{"compound": "transition state of the gas-phase silylation Pt(CH3)2(cod) + SiH4 → Pt(SiH3)(CH3)(cod) + CH4", "system": "singlet path, step 2 of 2; cod: 1,5-cyclooctadiene", "method": "ωB97X-D3(BJ)", "Mayer bond order of the longer additional C-Si bond between the two reactants": 0.12, "Σq_Hirshfeld (atoms of reactant 1) [e]": 0.19}
{"compound": "product complex of the gas-phase ligand exchange Ir(acac)(cod) + Si2H6 → IrH(cod) + CH3C(O)CHC(CH3)OSiH2SiH3", "system": "singlet; acac: acetylacetonate, cod: 1,5-cyclooctadiene", "method": "ωB97X-D3(BJ)", "MBO(C–Si) for the additional bond between reactants 1 and 2": 0.14, "Σq_Hirshfeld (atoms of reactant 1) [e]": 0.14}